rev-vdW-DF2 run on tetragonal ordered Mg0.25Cd0.125Hg0.625S in No. 121 (remark: doubtful: it includes the strain energy of another functional's geometry) finished: alloy formation enthalpy from the P-4m2 parent compounds MgCd3S4 and MgHg3S4 = 1.274 meV/atom
PBEsol run on tetragonal ordered Mg0.25Cd0.25Hg0.5S in No. 115 finished: alloy formation enthalpy from the P-4m2 parent compounds MgCd3S4 and MgHg3S4 = 1.464 meV/atom
r2SCAN50 run on orthorhombic ordered Mg0.25Cd0.625Hg0.125S in No. 42 (remark: doubtful: it includes the strain energy of another functional's geometry) finished: alloy formation enthalpy from the P-4m2 parent compounds MgCd3S4 and MgHg3S4 = -0.006 meV/atom